Compound  Space group  System  Method  Work function [eV]
rhombohedral Mg₃MnNi₈  R3m  (11-20)-oriented surface  r²SCAN  4.1
InTe  Fm-3m  (311) surface  r2SCAN+rVV10  4.5
SrPdIn2  Cmcm  (130) surface  r2SCAN+rVV10  3.6
Mg3ZnGa3  C2/m  (20-1) surface  GGA-PBEsol  3.8
orthorhombic Sc₃SbTe₂  Immm  (105)-oriented surface  r²SCAN  3.3
HoIn3  Pm-3m  (110) surface  r²SCAN  4.0
orthorhombic Ta₆Nb₅Rh  Immm  (123)-oriented surface  r²SCAN  4.6
trigonal Lu₃Sb₂Se  P-3m1  (10-13)-oriented surface  r²SCAN  3.4
tetragonal Zr₃P  P4₂/n  (110)-oriented surface  r²SCAN  3.1
Y2Ni2Sn  Immm  (011) surface, no spin  GGA-PBEsol  3.0
hexagonal Lu₂NS  P6₃/mmc  (10-12)-oriented surface  r²SCAN  3.2
Ti5CoSb2  I4/mcm  (100) surface  r²SCAN  4.0